trigonal Ge3Ga3Sb3SeS2 (P31m, no. 157), -2% uniaxial deformation along [11-20] by r²SCAN+D3(BJ) (remark: without LO-TO splitting) -> top zone-centre optical mode 306 1/cm
orthorhombic Mo2RhCo (Pmmm, no. 47) by PBEsol (remark: without LO-TO splitting) -> top zone-centre optical mode 243 1/cm
rhombohedral Ru2Pt3 (R-3m, no. 166), +2.4% (0001) biaxial strain by r2SCAN (remark: without LO-TO splitting) -> top zone-centre optical mode 259 1/cm
rhombohedral SrCaPt3Zn (R3m, no. 160) by PET-OMAD-S (machine-learned potential) (remark: without LO-TO splitting) -> top zone-centre optical mode 225 1/cm